We ran r2SCAN+rVV10 on 121Sb Mössbauer spectroscopy of VSbF$_{10}$ [P$\bar{1}$] and found that its isomeric shift of Sb referred to InSb is 9.77 mm/s, its eQV_zz(Sb) is 3.53 mm/s, its antimony electric field gradient (V$_{zz}$) is -8.06 ×10²¹ V/m² and its electric field gradient asymmetry η at the antimony nucleus is 0.64.